DFT results

With r2SCAN meta-GGA, we obtain for Sn3IrSr in No. 107 an interband ε2 averaged over 800–2500 nm of 36.

With r2SCAN meta-GGA, we obtain for AlGa2AgSr in No. 119 an interband ε2 averaged over 800–2500 nm of 19.

Calculations on SrCuP2 in Fmm2 with r2SCAN meta-GGA yield an interband ε2 averaged over 800–2500 nm of 12.

Calculations on PtRu4Sc5 in No. 123 with r2SCAN meta-GGA yield an interband ε2 averaged over 800–2500 nm of 18.

With r2SCAN meta-GGA, we obtain for IrRh2Ti in No. 123 an interband ε2 averaged over 800–2500 nm of 39.

With r2SCAN meta-GGA, we obtain for Pd2Ti3Si3 in No. 63 an interband ε2 averaged over 800–2500 nm of 36.

Calculations on Ag2Pd3Mg in No. 65 with r2SCAN meta-GGA yield an interband ε2 averaged over 800–2500 nm of 23.

With r2SCAN meta-GGA, we obtain for Nb2SnAuS4 in No. 164 an interband ε2 averaged over 800–2500 nm of 6.9.

Calculations on Ga3Ba3Ge2 in No. 63 with r2SCAN meta-GGA yield an interband ε2 averaged over 800–2500 nm of 19.

With r2SCAN meta-GGA, we obtain for AuPdBa3 in No. 12 an interband ε2 averaged over 800–2500 nm of 27.

Calculations on WRu4Ga3 in R-3m with r2SCAN meta-GGA yield an interband ε2 averaged over 800–2500 nm of 15.

With r2SCAN meta-GGA, we obtain for Ir4TaLa2Si3 in No. 115 an interband ε2 averaged over 800–2500 nm of 28.

Calculations on BaSrAuGe3 in Fmmm with r2SCAN meta-GGA yield an interband ε2 averaged over 800–2500 nm of 20.

With r2SCAN meta-GGA, we obtain for Pt4Pd3Ta in No. 139 an interband ε2 averaged over 800–2500 nm of 65.

With r2SCAN meta-GGA, we obtain for Pt7ScGe2 in No. 139 an interband ε2 averaged over 800–2500 nm of 32.

With r2SCAN meta-GGA, we obtain for Pt9SrBa2 in No. 166 an interband ε2 averaged over 800–2500 nm of 36.

With r2SCAN meta-GGA, we obtain for AuCuRhLa2 in No. 11 an interband ε2 averaged over 800–2500 nm of 38.

With r2SCAN meta-GGA, we obtain for AlIr4La2Ge3 in No. 115 an interband ε2 averaged over 800–2500 nm of 31.

Calculations on Al8Ni4Sc in No. 139 with r2SCAN meta-GGA yield an interband ε2 averaged over 800–2500 nm of 41.

Calculations on AgNiSr2As2 in No. 187 with r2SCAN meta-GGA yield an interband ε2 averaged over 800–2500 nm of 9.9.

Calculations on Y2IrCu2 in C2/c with r2SCAN meta-GGA yield an interband ε2 averaged over 800–2500 nm of 38.

Calculations on La4Sb2N in I4/mmm with r2SCAN+rVV10 yield an interband ε2 averaged over 800–2500 nm of 15.

With r2SCAN meta-GGA, we obtain for AuPt2Ti in No. 123 an interband ε2 averaged over 800–2500 nm of 17.

With r2SCAN meta-GGA, we obtain for Ga4Pt2Zr3 in No. 12 an interband ε2 averaged over 800–2500 nm of 34.